Calculated properties

Compound, Space group, System, Method, Average volume per atom [A^3/atom]
CaMgAsI, Pmm2, +1% biaxial strain in the (001) plane, DFT-PBEsol, 35.9